Simulation summary

According to r²SCAN+rVV10, a cluster of 5 Au atoms on a MoSe<sub>2</sub> monolayer (most stable horizontal arrangement) (remark: the program warned about an electronic state; the flat form isn't level) has a min. d(Au–Au), intracluster of 2.62 Å, a shortest distance to a surface Se atom of 2.56 Å, a net atomic charge summed over the cluster, Bader method of -0.15 e, a μ<sub>spin</sub>(cluster), Hirshfeld of 0.6 μ_B and an adhesion energy from a single-point free-cluster reference at the supported geometry (positive if bound) of 2.49 eV.
According to r²SCAN+rVV10, Au_2/F-TiN(111) (full F layer on the next N sites) (most stable horizontal arrangement) (remark: an idealized termination) has a min. d(Au–Au), intracluster of 2.48 Å, a shortest distance to a surface F atom of 2.89 Å, a net atomic charge summed over the cluster, Bader method of 0.04 e, a μ<sub>spin</sub>(cluster), Hirshfeld of 0.0 μ_B and an adhesion energy from a single-point free-cluster reference at the supported geometry (positive if bound) of 0.41 eV.